{"formula": "Ta₄Pt₃", "sg": "#191", "xc": "r2SCAN", "resistivity at 300 K [μΩ cm]": 31.7}
{"formula": "Mg₃Hf₄Zr₂", "sg": "#2", "xc": "HSE06", "volume [Å³ per atom]": 23.1}